DFT results

| compound | space group | system | theory | remark | result |
|---|---|---|---|---|---|
| GaIn₆P₇ | R3m, rhombohedral | - | GFN1-xTB (tight binding) | - | atomic volume 25.9 Å^3/atom |
| CoBi2O6 | P42/mnm | on the lattice of CoSb2O6 | PBE+U | - | calculated band gap 0.00 eV |
| Ag₂CoSb | Fm3̄m, cubic | keeping the Ag₂CoAl lattice | DFT (PBE) | doubtful | net magnetic moment μ 0.25 μB per atom |
| GeSi₁₁ | Cm, monoclinic | - | GFN1-xTB (tight binding) | - | atomic volume 22.2 Å^3/atom |